First-principles data

* AlTi₂C [P6₃/mmc], N at a vacancy trap on the Al sublattice, N coordinated by 2 Al and 2 Ti, vacancy formation energy included, N referenced to N₂ gas and removed Al to elemental Al: r²SCAN+rVV10 on rescaled r²SCAN geometries (remark: not checked against measurements) solution energy without ZPE correction 1.44 eV, solution energy including r2SCAN zero-point energy 1.44 eV